DFT results

HSE06 predicts that the (Sr(Hf)–Zr(Hf)) defect complex in monoclinic HfO₂ (space group P2₁/c, monoclinic) (charge -1, spin 1/2, about C1 symmetry, nucleus: Hf with 7 O at 2.03 to 2.28 Å, 3.89 Å from the atom with the most spin) has a net unpaired spin inside the atomic Voronoi polyhedron of 0.006 electrons, a local p-channel spin population (PAW-sphere projection) of 0.002 electrons and an atomic d spin population ρd (PAW sphere) of 0.004 electrons.
PBEsol on HSE06 geometries gives the (Li(Ga)–Ti(Ga)) defect complex in β-Ga₂O₃ (space group C2/m, monoclinic) (charge +1, spin 1, on the Ga site with 4 O at a mean 1.84 Å and the Ga site with 6 O at a mean 2.00 Å, about C1 symmetry, nucleus: Ga with 4 O at 1.82 to 1.89 Å, 1.89 Å from the atom with the most spin) a net unpaired spin inside the atomic Voronoi polyhedron of -0.004 electrons.
r2SCAN on HSE06 geometries gives the Co(Si) defect in zinc blende Si₀.₅Ge₀.₅ (an ordered alloy, charge 0, spin 1/2, about C3v symmetry, nucleus: Co with 4 Ge at 2.35 to 2.40 Å, part of the defect and with the most spin) (remark: may be spin-contaminated) a net unpaired spin inside the atomic Voronoi polyhedron of 1.614 electrons.
HSE06 predicts that the (Al(Si)–Fᵢ) defect complex in 4H-SiC (4H polytype, charge -1, spin 1/2, on the hexagonal site of Si, about C1 symmetry, nucleus: F with 1 Al at 1.77 Å and 1 Si at 1.83 Å, part of the defect, 2.21 Å from the atom with the most spin) (remark: this charge is never the stable one) has a net unpaired spin inside the atomic Voronoi polyhedron of 0.065 electrons, an atomic s spin population ρs (PAW sphere) of 0.002 electrons and a local p-channel spin population (PAW-sphere projection) of 0.054 electrons.
HSE06 predicts that the (La(Hf)–Y(Zr)) defect complex in ordered Hf₀.₅Zr₀.₅O₂ (space group Pc, monoclinic) (polar orthorhombic phase, Hf and Zr in alternate (001) planes, charge -1, spin 1/2, about C1 symmetry, nucleus: Hf with 7 O at 2.02 to 2.22 Å, 2.2 Å from the atom with the most spin) (remark: this charge is never the stable one; the defect's images may have set the spin's place) has a net unpaired spin inside the atomic Voronoi polyhedron of -0.019 electrons, an atomic s spin population ρs (PAW sphere) of -0.001 electrons, a local p-channel spin population (PAW-sphere projection) of -0.001 electrons and an atomic d spin population ρd (PAW sphere) of -0.018 electrons.
r2SCAN on HSE06 geometries gives the N(O) defect in zircon (ZrSiO₄) (charge +2, spin 1/2, about C1 symmetry, nucleus: Si with 3 O at 1.59 to 1.60 Å and 1 N at 1.83 Å, 1.83 Å from the atom with the most spin) (remark: a lower, rearranged state exists) a net unpaired spin inside the atomic Voronoi polyhedron of -0.003 electrons.
r2SCAN on HSE06 geometries predicts that the Pd(Al) defect in corundum (Al₂O₃) (charge 0, spin 1/2, about C1 symmetry, nucleus: Pd with 6 O at 1.98 to 2.14 Å, part of the defect and with the most spin) has a net unpaired spin inside the atomic Voronoi polyhedron of 0.613 electrons.
DD-PBE0 on HSE06 geometries gives the Ir(Sn) defect in rutile SnO₂ (charge +2, spin 1/2, about D2h symmetry, nucleus: Ir with 6 O at 1.87 to 1.95 Å, part of the defect and with the most spin) a net unpaired spin inside the atomic Voronoi polyhedron of 0.568 electrons.